DFT results

Ba1 Lu2 O4 [Fd-3m] / GGA-PBEsol / hole effective mass (harmonic mean over directions) 1.367 m₀ / isotropic shear modulus μ (Hill approximation) 34.40 GPa / Hill-averaged Young's modulus 94.13 GPa / C11 145.7 GPa / C12 105.8 GPa
Ge2 S1 Se1 Sn1 Te1 [Cm] / HSE (remark: doubtful: it relaxed to a cell whose proportions differ from the given one's by over 8%) / hole effective mass (harmonic mean over directions) 0.282 m₀ / excess enthalpy over a mechanical mixture of Cm Ge3SSeTe and Cm Sn3SSeTe -2.259 meV/atom
KAuO [I4/mmm] / AK13 (remark: doubtful) / hole effective mass (harmonic mean over directions) 6.413 m₀
B2 Ba2 O6 Sr1 [C2/m] / r²SCAN (remark: doubtful) / hole effective mass (harmonic mean over directions) 1.964 m₀
Cl2 Cs2 F4 Se1 [I4/m] / r²SCAN / hole effective mass (harmonic mean over directions) 3.617 m₀
Hg3 Pb1 S4 [P-43m] / HSE / hole effective mass (harmonic mean over directions) 1.312 m₀
Al1 In2 N4 Sc1 [Cmmm] / r²SCAN (remark: doubtful: two programs disagree under PBEsol) / hole effective mass (harmonic mean over directions) 0.468 m₀
Mg2Pb2S3Se [R3m] / GGA-PBEsol / hole effective mass (harmonic mean over directions) 0.716 m₀
Mg3Ga3Si2TaO14 [P321] / r²SCAN+D3(BJ) (remark: doubtful) / hole effective mass (harmonic mean over directions) 5.909 m₀
B7N5P2 [I-4m2] / GGA-PBEsol (remark: doubtful) / hole effective mass (harmonic mean over directions) 0.422 m₀
Ba1 Ca2 O3 [Immm] / GGA-PBEsol / hole effective mass (harmonic mean over directions) 0.879 m₀ / isotropic shear modulus μ (Hill approximation) 38.09 GPa / Hill-averaged Young's modulus 99.61 GPa / Poisson's ratio (Hill) 0.308 / isotropic aggregate VP 5.549 km/s
B5 N4 P1 [I-4] / TASK / hole effective mass (harmonic mean over directions) 0.494 m₀
Ca1 Hf1 K2 S4 [P2/m] / BEEF-vdW / hole effective mass (harmonic mean over directions) 0.630 m₀ / isotropic shear modulus μ (Hill approximation) 28.35 GPa / Hill-averaged Young's modulus 69.74 GPa / Poisson's ratio (Hill) 0.230 / isotropic aggregate VP 4.811 km/s
As1 O1 Y1 Zn1 [R-3m] / r²SCAN / hole effective mass (harmonic mean over directions) 0.311 m₀
F1 Sc1 Se1 [P6_3/mmc] / GGA-PBEsol / hole effective mass (harmonic mean over directions) 0.430 m₀ / isotropic shear modulus μ (Hill approximation) 53.72 GPa / Hill-averaged Young's modulus 138.4 GPa / C11 187.6 GPa / C12 108.0 GPa
S2 Se1 Te1 Zn4 [I-4] / rSCAN / hole effective mass (harmonic mean over directions) 0.384 m₀
Al1 Ga1 P1 Sb1 [Pmm2] / r²SCAN / hole effective mass (harmonic mean over directions) 0.197 m₀
Br1 H1 I1 K1 [Pm] / r²SCAN (remark: doubtful) / hole effective mass (harmonic mean over directions) 0.791 m₀
Hg1 Li2 Se4 Si1 [I-42m] / GGA-PBEsol / hole effective mass (harmonic mean over directions) 1.270 m₀ / isotropic shear modulus μ (Hill approximation) 14.11 GPa / Hill-averaged Young's modulus 37.61 GPa / C11 55.45 GPa / C12 37.59 GPa
AlPS2Se2 [C2] / N12 (remark: doubtful) / hole effective mass (harmonic mean over directions) 1.363 m₀
Cu2 Mg1 Si1 Te4 [I-42m] / LDA / hole effective mass (harmonic mean over directions) 0.192 m₀
H6 Hg1 Ru1 Sr1 [R3m] / r²SCAN+D3(BJ)+SOC / hole effective mass (harmonic mean over directions) 3.303 m₀
Ba1 Cd2 O3 [P-3m1] / PBEsol+D3 (remark: doubtful) / hole effective mass (harmonic mean over directions) 1.020 m₀
B1 In4 P3 Sb2 [Cm] / r²SCAN+rVV10 (remark: doubtful: the gap is so narrow that the bands may be inverted) / hole effective mass (harmonic mean over directions) 0.100 m₀